First-principles data

compound	system	theory	remark	result
amorphous HfO2 surface with OH at an areal density of 6.7 nm⁻²	Cl atom (bonded to Zr; accepting 2 H bonds from O) of intact adsorbed ZrCl4, coverage 0.84 per nm²	HSE06 ΔSCF on r2SCAN+rVV10 geometries	not checked against measurements; one small patch, and a learned potential made the glass; a bond of the surface opens	core-level Cl 2p3/2 binding-energy shift (relative to Cl bonded to Zr in gaseous ZrCl4) -2.57 eV
clean Ir(111)	Cl atom (bonded to Mo) of intact adsorbed MoCl5, coverage 0.98 per nm²	PBEsol ΔSCF on r2SCAN+rVV10 geometries	not checked against measurements; may be in another magnetic state; a charge-transfer final state, so the main line may lie higher	core-level Cl 2p3/2 binding-energy shift (relative to Cl bonded to H in gaseous HCl, after adding the adsorbate-free surface's work function) -4.33 eV
pristine am-InGaZnO4 surface	Cl atom (bonded to 2 Zn of the surface) of reacted Cl2 (split into Cl (on Zn) and Cl (on O and Zn)), coverage 0.86 per nm²	PBEsol ΔSCF on r2SCAN+rVV10 geometries	not checked against measurements; one small patch, and a learned potential made the glass; other products may be lower	core-level Cl 2p3/2 binding-energy shift (relative to Cl bonded to Cl in gaseous Cl2) -2.91 eV
β-Si3N4 (0001) with surface densities of 6.0 nm⁻² for NH2 and 6.0 nm⁻² for NH	Cl atom (in ClHSi; bonded to Si) of the adsorbed product of the step N-SiH2Cl* + H → N-SiHCl* + H2 (earlier: SiH2Cl2 binds at N-H and loses Cl as HCl), coverage 0.67 per nm²	PBEsol ΔSCF on r2SCAN+rVV10 geometries	not checked against measurements; the product may have lower forms	core-level Cl 2p3/2 binding-energy shift (relative to Cl bonded to Si in gaseous SiH2Cl2) -2.65 eV
dehydrated amorphous SiO2 with strained, exposed Si sites and 1.4 free OH/nm²	Cl atom (in Cl4MoO; bonded to Mo; accepting an H bond from O; one of 4 alike) of reacted MoOCl4 (inserted into a surface Si-O bond), coverage 0.69 per nm²	PBEsol ΔSCF on r2SCAN+rVV10 geometries	not checked against measurements; one small patch, and a learned potential made the glass; the surface is metastable, as it has a lower form; other products may be lower	core-level Cl 2p3/2 binding-energy shift (relative to Cl bonded to Mo in gaseous MoOCl4) -1.23 eV
hydroxylated α-Al2O3(0001), with 15.3 bridging OH per nm²	Cl atom (in Cl5Si2; bonded to Si; accepting an H bond from O; Cl-Si 2.10 Å; one of 2 alike) of the adsorbed product of the step O-H* + Si2Cl6 → O-Si(SiCl3)Cl2* + HCl (SiCl3 = trichlorosilyl), coverage 0.73 per nm²	HSE06 ΔSCF on r2SCAN+rVV10 geometries	not checked against measurements; the product may have lower forms	core-level Cl 2p3/2 binding-energy shift (relative to Cl bonded to Si in gaseous Si2Cl6) -3.16 eV
H/Ru(0001) (1 ML, fcc hollow)	Cl atom (in ClF; bonded to F, and to Ru of the surface) of reacted ClF3 (split into ClF2 (on Ru) and F (on Ru)), coverage 0.99 per nm²	r2SCAN ΔSCF on r2SCAN+rVV10 geometries	not checked against measurements; other products may be lower	core-level Cl 2p3/2 binding-energy shift (relative to Cl bonded to 3 F in gaseous ClF3, after adding the adsorbate-free surface's work function) -8.54 eV; initial-state part of the Cl 2p3/2 shift (relative to Cl bonded to 3 F in gaseous ClF3, after adding the adsorbate-free surface's work function) -4.18 eV; final-state (screening) part of the Cl 2p3/2 shift (relative to Cl bonded to 3 F in gaseous ClF3, after adding the adsorbate-free surface's work function) -4.36 eV
Mo(110) with half a monolayer of O adsorbed at three-fold hollows in a (2×1) pattern	Cl atom (bonded to Si, and to Mo of the surface) of intact adsorbed SiMe3Cl, coverage 0.89 per nm²	PBEsol ΔSCF on r2SCAN+rVV10 geometries	not checked against measurements; at best metastable, as a reacted form is lower	core-level Cl 2p3/2 binding-energy shift (relative to Cl bonded to Si in gaseous SiMe3Cl, after adding the adsorbate-free surface's work function) -0.50 eV
pristine CoSi2(111) terminated by a complete Si–Co–Si triple layer	Cl atom (bonded to Al) of intact adsorbed AlCl3, coverage 0.91 per nm²	r2SCAN ΔSCF on r2SCAN+rVV10 geometries	not checked against measurements	core-level Cl 2p3/2 binding-energy shift (relative to Cl bonded to Al in gaseous AlCl3, after adding the adsorbate-free surface's work function) -2.62 eV; initial-state part of the Cl 2p3/2 shift (relative to Cl bonded to Al in gaseous AlCl3, after adding the adsorbate-free surface's work function) -0.51 eV; final-state (screening) part of the Cl 2p3/2 shift (relative to Cl bonded to Al in gaseous AlCl3, after adding the adsorbate-free surface's work function) -2.11 eV